| Crystal | Case | Theory | Remark | Harmonic wavenumber of the band's lowest mode [cm-1] | Harmonic wavenumber of the band's highest mode [cm-1] | Harmonic wavenumber (as seen by a field normal to the surface) [cm-1] | Harmonic wavenumber (as seen by a field parallel to the surface) [cm-1] |
|---|---|---|---|---|---|---|---|
| Q³ α-cristobalite SiO2(101) surface (4.9 SiOH nm⁻²) | band of the Si-O stretch of OH bonded to Si (mixed with the motion of the slab's own bonds; 2 modes per cell) at the reacting site before the step O-HfCl3* + iPrOH → O-HfCl2(OiPr)* + HCl (earlier: HfCl4 binds at O-H and loses Cl as HCl), 1.6 nm² surface cell | r²SCAN+rVV10 | such values missed their lab check in r2SCAN+rVV10 | 967 | 988 | 973 | 983 |